Computed values

1. NbW3CN3 [P-6m2]: BEEF-vdW calculated band gap 0.0 eV
2. ZnZrF6 [R-3], +1.6% uniaxial strain along [0001], other dimensions held: HSE06 calculated band gap 8.8 eV
3. AlGa₂InSb₄ [I4̄], under uniaxial strain of +1% in the [110] direction: LDA (remark: doubtful: the gap is so narrow that the bands may be crossed or inverted) calculated band gap 0.0 eV
4. Al₄InN₂P₃ [R3m], ε_biax = +3% in the (101̄0) plane: HSE06 calculated band gap 0.2 eV
5. AlNaSe₂ [C2], under uniaxial strain of +2.4% in the [010] direction: HSE06 calculated band gap 3.7 eV
6. ZnMg₃O₄ [P3m1]: HSE06 calculated band gap 3.9 eV
7. PdRb₂S₂ [Immm], under uniaxial strain of -0.5% in the [100] direction: r2SCAN+SOC calculated band gap 1.3 eV
8. V₄N₂PAs [P6̄m2]: HSE06 calculated band gap 0.0 eV
9. InKO₂ [R3̄m], lattice parameters set to KLuO₂ values: PBEsol+D4 calculated band gap 2.1 eV
10. ScAuS2 [R3m]: HSE06 calculated band gap 1.5 eV
11. CdCu₂SiS₂Se₂ [Fmm2], under 1 GPa pressure: HSE06 calculated band gap 1.9 eV
12. Bi₂Ag₂RbK₃ [Pm]: HSE06 calculated band gap 1.2 eV
13. cadmium metastannate [P2₁/m]: PBEsol calculated band gap 0.8 eV [experimental value: CdSnO3 (perovskite): band gap = 3.0 eV]
14. VRh3 [R-3m]: MS-PBEl calculated band gap 0.0 eV
15. CdSrBaTeO₆ [Cm]: RS-DDH calculated band gap 3.9 eV
16. silver selenide [Cmcm], lattice parameters set to Ag₂S values: GW (G₀W₀@r2SCAN) calculated band gap 1.4 eV [experimental value: unstrained Ag2Se (P212121): band gap = 0.08 eV (293 K)]